Calculated properties

r²SCAN+D3(BJ) gives cesium strontium bromide (CsSrBr$_{3}$) in Pnma ((001)-plane biaxial strain: +3%) a mean electron effective mass of 0.37 m_e.
HSE06 hybrid DFT predicts that O$_{6}$Pb$_{2}$SnZr in I4mm has a calculated band gap of 3.44 eV.
PBE0@PBE gives zinc monoselenide (ZnSe) (at the lattice parameters of ZnS) a calculated smallest direct gap of 3.876 eV. When unstrained ZnSe (wurtzite, P63mc) is measured, the band gap is 2.8 eV (300 K, direct).
DFT (PBEsol) gives lutetium orthoniobate (LuNbO$_{4}$) in I4$_{1}$/amd (at the lattice parameters of DyNbO$_{4}$) a mean distance to the nearest neighbour of 1.918 Å and a mean distance from the Lu site to its 8 nearest neighbours of 2.393 Å.